Simulation summary

inverse spinel Mg$_2$SnO$_4$ (space group Imma) by the study of doping limits (r2SCAN, against HSE06's band edges) → p-type doping limit above the valence-band top 1.85 eV, n-type doping limit below the conduction-band bottom 0.04 eV
Mg$_5$InAl$_9$Te$_{20}$ (space group I-4) by the study of doping limits (r2SCAN+rVV10, against HSE06's band edges) → p-type doping limit above the valence-band top 0.90 eV, n-type doping limit below the conduction-band bottom 0.95 eV, lower doping limit 0.90 eV
KCuO (space group Ibca) by the study of doping limits (r2SCAN, against HSE06's band edges) → p-type doping limit above the valence-band top -0.35 eV, n-type doping limit below the conduction-band bottom 0.74 eV
SrSn$_2$O$_3$ (space group Ibca) by the study of doping limits (r2SCAN+rVV10, against HSE06's band edges) → p-type doping limit above the valence-band top -0.08 eV
Y3Si6N11 (space group P4bm) by the study of doping limits (r2SCAN, against HSE06's band edges) → p-type doping limit above the valence-band top 1.15 eV, n-type doping limit below the conduction-band bottom 0.78 eV
half-Heusler LiZnAs (space group F-43m) by the study of doping limits (r2SCAN, against HSE06's band edges) → p-type doping limit above the valence-band top -0.47 eV, n-type doping limit below the conduction-band bottom 0.70 eV
Rb$_2$Mg$_2$SbAs (space group P4mm) by the study of doping limits (r2SCAN, against HSE06's band edges) → p-type doping limit above the valence-band top -0.48 eV, n-type doping limit below the conduction-band bottom -0.45 eV
In$_7$Ga$_5$O$_{18}$ (space group P-62m) by the study of doping limits (r2SCAN, against HSE06's band edges) → p-type doping limit above the valence-band top 1.33 eV, n-type doping limit below the conduction-band bottom -1.69 eV